Computed values

SrGe2Br6 (space group P21/c) by r²SCAN+rVV10 -> electron density of states mass 3.1 m_e, effective density of conduction states at 300 K 1.4e+20 per cm³, distance to the next conduction band 0.00 eV, hole mass 1.2 m_e, hole density of states mass 1.1 m_e, effective density of valence states at 300 K 3e+19 per cm³
C4H10N2O10Zn (space group C2/c) by r²SCAN+rVV10 -> electron density of states mass 14 m_e, effective density of conduction states at 300 K 1.3e+21 per cm³, distance to the next conduction band 0.00 eV, hole mass 9.0 m_e, hole density of states mass 6.1 m_e, effective density of valence states at 300 K 3.7e+20 per cm³